At the LAK ΔSCF on r²SCAN geometries level, amorphous In-Ga-Zn-O (In:Ga:Zn = 5:1:3) (non-defective cell, melt-quench realization 5) (remark: such values missed their lab check; a learned potential made the glass) shows a change in mean BE(O 1s) − mean BE(In 3d) vs. crystalline In2O3 of 0.01 eV, a change in mean [BE(O 1s) − BE(Ga 2p)] vs. crystalline β-Ga2O3 of -0.29 eV and a change in mean BE(O 1s) − mean BE(Zn 2p) vs. crystalline ZnO of -0.37 eV.